Computed values

hexagonal SiC (4H, P6₃mc) containing 7.6×10²⁰ Al atoms/cm³ in place of 1.56% of the C atoms, ordered array of neutral impurities on hexagonal (h) sites, 4 nearest-neighbor Si, pure host's r2SCAN lattice, local symmetry 3m, spin-orbit coupling neglected | DFT (r2SCAN) (remark: not checked against measurements; another form is close in energy, and other methods may prefer it) | E<sub>V</sub>(doped) − E<sub>V</sub>(undoped) with the host cores aligned -0.119 eV | valence-band-edge spectral weight after doping 82 % | Al character of the VBM 0.6 % | VBM spin splitting (minority − majority) 0.015 eV | change in CBM energy due to doping, with the host atom cores as reference -0.006 eV | CBM spectral weight 96 %
amorphous Si3N4 with 4.3 NH2 and 4.3 NH per nm², reaction N-[C4H8O]* + Hf(NMe2)4 → N-Hf(NMe2)3* + [C4H8O]NMe2* (Hf(NMe2)4 = tetrakis(dimethylamido)hafnium) at a full inhibitor layer of butanal (bound by butanal → C4H8O*; 0.9 per nm²), 1.16 nm² cell | r2SCAN+rVV10 (remark: one patch of a glass that a learned potential made; the slab has a lower form) | Bader partial charge on the reacting C atom in the transition-state structure 0.82 e | Bader partial charge on the reacting Hf atom in the transition-state structure 2.50 e
clean p(2×2)-reconstructed Si(100) surface with asymmetric (buckled) dimers after uptake of 13.5 Cl atoms/nm², removal of one surface atom as SiCl2(g), 1.18 nm² slab cell | rev-vdW-DF2//r2SCAN+rVV10 (remark: not checked against measurements; a rebuilt layer, which a real surface needn't reach; an upper bound) | E<sub>rem</sub>, lowest value among the sites found, any ligands sourced from the surface 1.52 eV
Cu<sub>2</sub>O(100) with a bridging OH density of 5.6 nm⁻², as a model of the native oxide on Cu, reaction Ru(EtCp)(NC4H4) → C11H12NRu* + H* (by C-H scission; Ru(EtCp)(NC4H4) = (ethylcyclopentadienyl)(pyrrolyl)ruthenium), in-plane cell area 1.43 nm² | r2SCAN+rVV10 (remark: not checked against measurements) | ΔE, separated reactants → adsorbed products -0.56 eV